Computed values

Crystal; Space group; Case; Theory; Remark; Work function Φ [eV]
orthorhombic Ga6ZnMg5 (001); Immm; 6.3 Å thick; DFT (LDA); -; 4.05
MgYNi2Si2; P-3m1; (10-10) surface, 10.5 Å film; r2SCAN+rVV10; -; 4.77
GaV2; -; (110) surface slab, thickness of about 11 Å, with substitution of the outermost Ga by Al; DFT (LDA); doubtful; 4.91
tetragonal OsCoSr2O6 (100); -; 11.0 Å thick; SOGGA; doubtful; 4.55
RhPt3; R-3m; (11-20) surface, 8.2 Å film; DFT-HSE06; -; 5.33
Sc2TeS; P63/mmc; (11-20) surface, 3.8 Å film; DFT-HSE06; -; 3.72
Ti2ZnN; -; (10-10) film, about 13 Å thick; DFT-HSE06; -; 3.91
tetragonal FeMn2B2 (101); P4/mbm; 7.7 Å thick; BEEF-vdW; -; 4.49
PtSSe; -; Cl substituting for Se in a sheet, 1 of 12 replaced; r2SCAN+SOC; doubtful; 5.09
orthorhombic IrBaAs2 (100); Cmcm; 11.5 Å thick; DFT-r2SCAN; -; 3.32
tetragonal Zn2BaAsSb (100); P4/nmm; 7.3 Å thick; DFT-HSE06; -; 3.64
Ba5Mg; C2/m; (110) surface, 8.3 Å film; DFT-PBEsol; -; 2.37
tetragonal WNb2Si2 (100); P4/mbm; 9.8 Å thick; WC; -; 4.15
MgNi2H3; Cmce; (110) surface, 9.9 Å film; r2SCAN+rVV10; -; 4.07
trigonal In2Pd2Sc (0001); P-3m1; 16.4 Å thick; DFT-r2SCAN; -; 4.07
Ta2W5; R-3m; (0001) surface, 6.4 Å film; rMS-RPBEl; -; 4.07
orthorhombic InAuSr (010); Pnma; 9.5 Å thick; MGGAC; -; 3.42
trigonal CoFe5 (11-20); P-3m1; 5.9 Å thick; DFT-HSE06; -; 4.83
orthorhombic In3Ir2TiZr2 (010); Amm2; 6.4 Å thick; r2SCAN+SOC; -; 4.09
tetragonal SnAg3Ba (100); I4mm; 7.4 Å thick; DFT-HSE06; -; 3.56
tetragonal Cu4Pd5 (101); I4/mmm; 10.1 Å thick; DFT-PBEsol; -; 4.97
orthorhombic Ag4SrGe2 (100); Cmmm; 11.0 Å thick; DFT-r2SCAN; -; 3.94
D019 trititanium aluminide (10-10); -; 4.9 Å thick; DFT-HSE06; doubtful; 3.52
orthorhombic BiZnCu; Cmcm; isolated sheet, N = 2 layers; DFT (LDA); doubtful; 4.16
Ga3RhY2; -; (10-10) surface slab, thickness ≈ 14 Å, indices referred to the ordered cell, Al substituted for the outermost Ga; DFT-r2SCAN; -; 3.09
tetragonal In4CuY5 (110); P4/mmm; 9.9 Å thick; vdW-DF2; -; 3.75
LuAu3; Pmmn; (100) surface, 9.8 Å film; DFT-PBEsol; -; 4.32
orthorhombic Zn3Cu2 (100); Fdd2; 8.7 Å thick; HSEsol; -; 4.64
tetragonal Al3Ti2 (110); P4/m; 13.3 Å thick; DFT-HSE06; -; 3.70
rhombohedral Bi2SrLi4 (10-10); R-3m; 6.9 Å thick; DFT-HSE06; -; 3.23
monoclinic RhIrW (010); P2_1/m; 6.5 Å thick; mBEEF; -; 5.09
SnPtS2Se2; Cm; sheet, 4 layers; DFT (LDA); doubtful; 4.84